{"compound": "Al(C₂H₅)F₂ adsorbate on RuAl(100), Al-terminated", "method": "rev-vdW-DF2", "remark": "this method missed its lab check on binding energies", "harmonic free energy of adsorption at 10 Pa (200 °C) [eV]": -1.08, "harmonic free energy of adsorption at 10 Pa (300 °C) [eV]": -0.80, "harmonic free energy of adsorption at 10 Pa (400 °C) [eV]": -0.51}
{"compound": "SiI2 adsorbed on Si-terminated NbSi2(10-12)", "method": "RPBE//rev-vdW-DF2", "remark": "the same calculation in rev-vdW-DF2 missed its lab check on binding energies; the surface itself rearranges; some starts fell apart, so it may be short-lived", "harmonic free energy of adsorption at 10 Pa (200 °C) [eV]": -0.10, "harmonic free energy of adsorption at 10 Pa (300 °C) [eV]": 0.17, "harmonic free energy of adsorption at 10 Pa (400 °C) [eV]": 0.43}